r2SCAN+rVV10//rev-vdW-DF2 gives CH3C(CH)O* → CH3C(C)O* + H* on Ru(10-15) (remark: the same calculation in rev-vdW-DF2 missed its lab check; the top lies below the separated reactants or products) a forward barrier Ea,fwd, referenced to the adsorbed reactant of -0.01 eV.